Simulation summary

[HSE06] SrYKSe3 (Cmcm), at the lattice parameters of SrYAgSe3: calculated band gap = 1.81 eV
[MACE-MPA-0 (machine-learned potential)] Zr2In (Cmcm) (remark: without LO-TO splitting): top zone-centre optical mode = 170 1/cm
[r2SCAN] Cr8Al (I4/mmm), under uniaxial strain of -1% in the [001] direction: volume per atom = 11.5 A^3/atom
[AM05] LiCa2RuO6 (I4/m), +1.6% uniaxial strain along [110]: total magnetic moment per atom = 0.06 Bohr magnetons per atom